First-principles data

Mg4Bi2AsPO12 (space group Amm2)
functional: DFT-PBEsol
remark: doubtful: the cell and its end members may not have kept one structure
enthalpy of mixing ΔH_mix from the Cmcm end members Mg2BiPO6 and Mg2BiAsO6: 2.871 meV/atom